Computed values

HSE06 hybrid DFT predicts that 9R lithium (remark: not checked against measurements) has a ballistic conductance per unit area across the (0001) plane of 0.788 ×10¹⁵ S/m², a ballistic conductance per unit area across the (10-10) plane of 0.756 ×10¹⁵ S/m², a ballistic conductance per unit area across the (11-20) plane of 0.778 ×10¹⁵ S/m², a ballistic conductance per unit area across the (10-11) plane of 0.756 ×10¹⁵ S/m² and a mean ballistic G/A, averaged over all planes of 0.763 ×10¹⁵ S/m².
LAK predicts that LaMg2Cu9 (space group P63/mmc) (r2SCAN structure) has a ballistic conductance per unit area across the (0001) plane of 0.540 ×10¹⁵ S/m², a ballistic conductance per unit area across the (10-10) plane of 0.359 ×10¹⁵ S/m², a ballistic conductance per unit area across the (11-20) plane of 0.367 ×10¹⁵ S/m² and a ballistic conductance per unit area across the (10-11) plane of 0.385 ×10¹⁵ S/m².
LAK gives MnP-type PdSn (relaxed using the r2SCAN functional, b the shortest axis and c the longest) a ballistic conductance per unit area across the (111) plane of 0.472 ×10¹⁵ S/m².
r2SCAN + SOC gives tetragonal dimolybdenum boride (space group No. 140) (relaxed using the r2SCAN functional) (remark: the lattice has imaginary phonons at 295 K in one or more functionals) a ballistic conductance per unit area across the (001) plane of 1.02 ×10¹⁵ S/m², a ballistic conductance per unit area across the (100) plane of 0.835 ×10¹⁵ S/m², a ballistic conductance per unit area across the (110) plane of 0.880 ×10¹⁵ S/m², a ballistic conductance per unit area across the (101) plane of 0.966 ×10¹⁵ S/m² and a ballistic conductance per unit area across the (111) plane of 0.960 ×10¹⁵ S/m².
DFT (PBEsol) predicts that CrB-type strontium monogermanide (r²SCAN meta-GGA geometry, axes labelled b, a, c from longest to shortest) has a ballistic conductance per unit area across the (111) plane of 0.255 ×10¹⁵ S/m².
r2SCAN + SOC gives BaPdAs (space group No. 187) (relaxed using the r2SCAN functional) (remark: without dispersion, so weakly bound layers or chains may lie too far apart) a ballistic conductance per unit area across the (0001) plane of 0.118 ×10¹⁵ S/m², a ballistic conductance per unit area across the (10-10) plane of 0.500 ×10¹⁵ S/m², a ballistic conductance per unit area across the (11-20) plane of 0.509 ×10¹⁵ S/m² and a ballistic conductance per unit area across the (10-11) plane of 0.407 ×10¹⁵ S/m².
r2SCAN + SOC predicts that Ru2B3 (space group No. 194) (remark: not checked against measurements) has a ballistic conductance per unit area across the (0001) plane of 0.338 ×10¹⁵ S/m², a ballistic conductance per unit area across the (10-10) plane of 0.505 ×10¹⁵ S/m², a ballistic conductance per unit area across the (11-20) plane of 0.537 ×10¹⁵ S/m², a ballistic conductance per unit area across the (10-11) plane of 0.517 ×10¹⁵ S/m² and a mean ballistic G/A, averaged over all planes of 0.507 ×10¹⁵ S/m².
DFT (PBEsol) gives Cu3Au-type TaIr3 (relaxed using the r2SCAN functional) a ballistic conductance per unit area across the (001) plane of 0.591 ×10¹⁵ S/m², a ballistic conductance per unit area across the (110) plane of 0.560 ×10¹⁵ S/m² and a ballistic conductance per unit area across the (111) plane of 0.572 ×10¹⁵ S/m².
r2SCAN meta-GGA predicts that La11Ni4In9 (space group Cmmm) (r2SCAN structure, axes c < a < b) has a ballistic conductance per unit area across the (111) plane of 0.335 ×10¹⁵ S/m².
DFT (PBEsol) predicts that molybdenum borocarbide (space group No. 63) (r²SCAN meta-GGA geometry, axes labelled b, a, c from longest to shortest) (remark: the lattice has imaginary phonons at 295 K in one or more functionals) has a ballistic conductance per unit area across the (111) plane of 0.758 ×10¹⁵ S/m².
LAK gives BaAl2Si2 (space group Cmcm) (r2SCAN structure, axes a < c < b) a ballistic conductance per unit area across the (111) plane of 0.121 ×10¹⁵ S/m².
r2SCAN meta-GGA predicts that dhcp lanthanum (relaxed using the r2SCAN functional) (remark: the structure isn't fully relaxed; the lattice has imaginary phonons at 295 K in one or more functionals) has a ballistic conductance per unit area across the (0001) plane of 0.628 ×10¹⁵ S/m², a ballistic conductance per unit area across the (10-10) plane of 0.567 ×10¹⁵ S/m², a ballistic conductance per unit area across the (11-20) plane of 0.569 ×10¹⁵ S/m² and a ballistic conductance per unit area across the (10-11) plane of 0.579 ×10¹⁵ S/m².
r2SCAN meta-GGA predicts that Au (space group Fm-3m) (r2SCAN structure) has a ballistic conductance per unit area across the (001) plane of 0.867 ×10¹⁵ S/m², a ballistic conductance per unit area across the (110) plane of 0.903 ×10¹⁵ S/m² and a ballistic conductance per unit area across the (111) plane of 0.845 ×10¹⁵ S/m².
HSE06 hybrid DFT predicts that Ir6Sn5B2 (space group No. 189) (relaxed using the r2SCAN functional) has a ballistic conductance per unit area across the (0001) plane of 0.349 ×10¹⁵ S/m², a ballistic conductance per unit area across the (10-10) plane of 0.214 ×10¹⁵ S/m², a ballistic conductance per unit area across the (11-20) plane of 0.220 ×10¹⁵ S/m² and a ballistic conductance per unit area across the (10-11) plane of 0.282 ×10¹⁵ S/m².
LAK gives ZrCuSiAs (space group No. 129) (relaxed using the r2SCAN functional) a ballistic conductance per unit area across the (001) plane of 0.140 ×10¹⁵ S/m², a ballistic conductance per unit area across the (100) plane of 0.288 ×10¹⁵ S/m², a ballistic conductance per unit area across the (110) plane of 0.254 ×10¹⁵ S/m², a ballistic conductance per unit area across the (101) plane of 0.275 ×10¹⁵ S/m² and a ballistic conductance per unit area across the (111) plane of 0.249 ×10¹⁵ S/m².
HSE06 hybrid DFT predicts that Li3Al2 (space group No. 166) (relaxed using the r2SCAN functional) has a ballistic conductance per unit area across the (0001) plane of 0.405 ×10¹⁵ S/m², a ballistic conductance per unit area across the (10-10) plane of 0.447 ×10¹⁵ S/m², a ballistic conductance per unit area across the (11-20) plane of 0.439 ×10¹⁵ S/m² and a ballistic conductance per unit area across the (10-11) plane of 0.434 ×10¹⁵ S/m².